{"formula": "La5YO9", "sg": "P3m1", "xc": "PBE", "remark": "doubtful", "electron effective mass [m_0]": 1.96}
{"formula": "pre-perovskite PbTiO3", "xc": "PBE", "electron effective mass [m_0]": 1.11}
{"formula": "BiSbSeTe2", "case": "sheet, +4.5% uniaxial strain in its plane, at right angles to a shortest lattice vector", "xc": "GLLB-SC", "electron effective mass [m_0]": 0.11}
{"formula": "SrCaZr2O6", "sg": "Pmm2", "xc": "PBEsol", "electron effective mass [m_0]": 0.62}
{"formula": "Pb3Ti2SnO9", "sg": "P4/mmm", "case": "at 6 GPa", "xc": "PBEsol", "electron effective mass [m_0]": 0.67}
{"formula": "InAl3P2As2", "sg": "Pmm2", "case": "+3% biaxial strain in the (010) plane, other dimensions held", "xc": "mBJ", "electron effective mass [m_0]": 0.35}
{"formula": "Cs4PbCl6", "sg": "R-3c", "case": "-2.4% biaxial strain in the (11-20) plane, other dimensions held", "xc": "PBE", "electron effective mass [m_0]": 1.13}
{"formula": "Cu3NbSe3S", "sg": "R3m", "case": "-1% biaxial strain in the (11-20) plane", "xc": "r2SCAN", "remark": "doubtful", "electron effective mass [m_0]": 1.07}
{"formula": "AlBN2", "sg": "P3m1", "case": "-2% biaxial strain in the (0001) plane", "xc": "PBE", "electron effective mass [m_0]": 0.50}
{"formula": "MgZnNBr", "sg": "R3m", "xc": "PBE+D3(BJ)", "electron effective mass [m_0]": 0.15}
{"formula": "In2GaAl2P5", "sg": "Cm", "case": "-3% biaxial strain in the (001) plane", "xc": "AM05", "electron effective mass [m_0]": 0.35}
{"formula": "Sc2Ge2Te5", "sg": "P-3m1", "xc": "rev-vdW-DF2", "electron effective mass [m_0]": 0.49}
{"formula": "InGaAl2O6", "sg": "R3", "case": "-0.8% biaxial strain in the (0001) plane", "xc": "PBE", "electron effective mass [m_0]": 0.30}
{"formula": "K6ZnS4", "sg": "P6_3mc", "case": "-1.5% uniaxial strain along [11-20]", "xc": "LDA", "electron effective mass [m_0]": 0.33}
{"formula": "HfSe2", "case": "sheet", "xc": "PBEsol", "electron effective mass [m_0]": 0.30}
{"formula": "MgInAlO4", "sg": "Imma", "case": "-1% uniaxial strain along [001]", "xc": "PBEsol", "electron effective mass [m_0]": 0.30}
{"formula": "CdZnGa4O8", "sg": "F-43m", "case": "+2.4% uniaxial strain along [110]", "xc": "PBE", "electron effective mass [m_0]": 0.21}
{"formula": "Rb4PdPtC4", "sg": "C2/m", "case": "+4.5% shear strain between [010] and [100]", "xc": "PBEsol", "electron effective mass [m_0]": 0.35}
{"formula": "Si3GeN4SeO", "sg": "P1", "case": "+1.5% biaxial strain in the (100) plane, other dimensions held", "xc": "PBE", "electron effective mass [m_0]": 0.43}
{"formula": "TlGaSeTe", "sg": "Fmmm", "case": "-1% uniaxial strain along [100]", "xc": "PBE", "electron effective mass [m_0]": 0.43}
{"formula": "SnGeSi2O8", "sg": "Imm2", "xc": "PBE", "electron effective mass [m_0]": 0.31}
{"formula": "ZrSi3C4", "sg": "P3m1", "xc": "r2SCAN", "electron effective mass [m_0]": 0.28}
{"formula": "SiGe3C4", "sg": "P-43m", "xc": "PBEsol", "electron effective mass [m_0]": 0.38}
{"formula": "CdBe4Se5", "sg": "I-4m2", "xc": "PBEsol", "electron effective mass [m_0]": 0.34}